At the PET-OMat-S (machine-learned potential) level, Au substituting for Pt in SrPt2GaAl (I-4m2) (1 in 10) shows an energy of substitution of 0.73 eV.